Calculated properties

Calculations on Ta₂In (I4/mmm) with hybrid DFT (HSE06) yield an electronic DOS in a window of about ±0.2 eV centered on the Fermi energy of 0.519 states/eV per atom and a Fermi-surface average of v_F of 5.357 10⁵ m/s.
Calculations on Sc4Pd4AgAu3 (Imm2) with DFT (r2SCAN) yield a formation energy per atom of -0.8 eV per atom.